Computed values

Ti6IrGa in Pm-3, #200 | a sum over the Fermi surface (r2SCAN on LDA's structure, without spin-orbit coupling) | root mean square Fermi velocity 1.99 10⁵ m/s | resistivity–mean free path product 10.5 10⁻¹⁶ Ω m² | product of bulk resistivity and mean free path along the most favourable axis 10.5 10⁻¹⁶ Ω m² | resistivity–mean free path product along the least favorable axis 10.5 10⁻¹⁶ Ω m² | current spin polarization P (majority minus minority) 0.00 %
Hf2MoIr in Fm-3m, #225 | r2SCAN | root mean square Fermi velocity 4.02 10⁵ m/s | plasma frequency ωp along a 5.36 eV | plasma frequency ωp along b 5.36 eV | plasma frequency ωp along c 5.36 eV
α-Ti in P63/mmc | r2SCAN | root mean square Fermi velocity 3.62 10⁵ m/s | plasma frequency ωp along a 3.86 eV | plasma frequency ωp along b 3.86 eV | plasma frequency ωp along c 4.17 eV
YCuSi2 in Cmcm | r2SCAN | root mean square Fermi velocity 6.59 10⁵ m/s | plasma frequency ωp along a 3.64 eV | plasma frequency ωp along b 3.47 eV | plasma frequency ωp along c 4.08 eV
Ti2TaGe2 in P4/mbm, #127 | r2SCAN | root mean square Fermi velocity 3.97 10⁵ m/s | plasma frequency ωp along a 3.07 eV | plasma frequency ωp along b 3.07 eV | plasma frequency ωp along c 3.81 eV
SrZnGa in P63/mmc, #194 | r2SCAN | root mean square Fermi velocity 5.70 10⁵ m/s | plasma frequency ωp along a 4.57 eV | plasma frequency ωp along b 4.57 eV | plasma frequency ωp along c 4.33 eV
In4PS8 in F-43m, #216 | r2SCAN | root mean square Fermi velocity 6.05 10⁵ m/s
famatinite (Cu3SbS4) | r2SCAN | root mean square Fermi velocity 2.39 10⁵ m/s | plasma frequency ωp along a 1.03 eV | plasma frequency ωp along b 1.03 eV | plasma frequency ωp along c 0.87 eV
Sr3ReN4 in Fmm2, #42 | r2SCAN | root mean square Fermi velocity 3.19 10⁵ m/s | plasma frequency ωp along a 2.16 eV | plasma frequency ωp along b 3.15 eV | plasma frequency ωp along c 2.30 eV
Mo3B in Cmcm, #63 | r2SCAN | root mean square Fermi velocity 3.89 10⁵ m/s | plasma frequency ωp along a 3.85 eV | plasma frequency ωp along b 4.20 eV | plasma frequency ωp along c 4.87 eV
HfNbPt6 in P63/mmc, #194 | r2SCAN | root mean square Fermi velocity 2.94 10⁵ m/s | plasma frequency ωp along a 2.82 eV | plasma frequency ωp along b 2.82 eV | plasma frequency ωp along c 1.88 eV
ZrMoAl in Amm2 | r2SCAN | root mean square Fermi velocity 2.04 10⁵ m/s | plasma frequency ωp along a 2.20 eV | plasma frequency ωp along b 2.35 eV | plasma frequency ωp along c 2.34 eV